{"formula": "ZrO2 (polar orthorhombic Pca2₁) doped with Zn on 3.12% of the cation sublattice and charge-balanced by vacancies on 1.56% of O sites", "case": "(001) thin film, in-plane biaxial strain 0%, one Zr31ZnO63 quasirandom supercell, homogeneous ferroelectric switching along the polar/spacer layer-exchange path", "xc": "r²SCAN", "remark": "the same calculation in r2SCAN+rVV10 missed its lab check; real films switch at far lower fields", "intrinsic Ec from the steepest slope of the path (forward) [MV/cm]": 8.2, "intrinsic coercive field from max. dE/dP along the path, backward switching [MV/cm]": 5.7}
{"formula": "Hf0.5Zr0.5O2 (polar orthorhombic Pca2₁) doped with Sr on 6.25% of the cation sublattice and charge-balanced by vacancies on 3.12% of O sites", "case": "(001) thin film, in-plane biaxial strain 0%, one Hf15Zr15Sr2O62 quasirandom supercell, homogeneous ferroelectric switching along the polar/spacer layer-exchange path", "xc": "r2SCAN+rVV10", "remark": "this method missed its lab check; real films switch at far lower fields", "intrinsic Ec from the steepest slope of the path (forward) [MV/cm]": 6.5, "intrinsic coercive field from max. dE/dP along the path, backward switching [MV/cm]": 3.4}
{"formula": "polar orthorhombic (Pca21) Hf0.25Zr0.75O2 with Mg on 6.25% of the cation sites and compensating vacancies on 3.12% of the O sites", "case": "stress-free, one quasi-random Zr23Hf7Mg2O62 cell, uniform polarization reversal through the tetragonal structure", "xc": "PBEsol", "remark": "the same calculation in r2SCAN+rVV10 missed its lab check; real films switch at far lower fields", "intrinsic Ec from the steepest slope of the path (forward) [MV/cm]": 7.7, "intrinsic coercive field from max. dE/dP along the path, backward switching [MV/cm]": 6.0}
{"formula": "ZrO2, polar orthorhombic Pca21 structure, O sublattice 3.12% vacant with no charge compensation", "case": "biaxially strained (0%) (111) film, Zr32O62 cell, single-domain polarization reversal passing through the tetragonal phase", "xc": "r2SCAN+rVV10", "remark": "this method missed its lab check; real films switch at far lower fields", "intrinsic Ec from the steepest slope of the path (forward) [MV/cm]": 11.4, "intrinsic coercive field from max. dE/dP along the path, backward switching [MV/cm]": 11.4}